Simulation summary

| formula | symmetry | case | method | remark | result |
|---|---|---|---|---|---|
| La₂RuCuSb₄ | No. 115 | (100)-plane biaxial strain: -1% | GGA-PBEsol | - | total magnetic moment per atom 0.00 μB/atom |
| HfSn₂S₅Se | - | two-dimensional (2D) nanosheet | r²SCAN | - | length of lattice vector a 3.682 angstrom; b lattice parameter 19.27 angstrom; mean NN distance 2.567 angstrom; out-of-plane distance between the outermost atoms 3.112 angstrom; minimum first-shell distance around Se 2.659 angstrom; longest Se bond length in the first coordination shell 2.754 angstrom |
| TaW | Cmme | -1% biaxial strain in the (100) plane | r²SCAN | - | D(E) averaged from about 0.2 eV below to about 0.2 eV above E_F 0.664 states/eV per atom; average Fermi velocity 6.136 10⁵ m/s; E(ε) − E(0) 4.038 meV per atom; mean biaxial stress (tension positive) -4.142 GPa |
| La₂FeO₄ | No. 69 | - | r²SCAN | not the ground state | density 6.824 g/cc; mean NN distance 2.148 angstrom; length of lattice vector a 5.392 angstrom; b lattice parameter 5.667 angstrom; cell length c 12.67 angstrom; average distance from the Fe site to its 4 nearest neighbors 1.956 angstrom |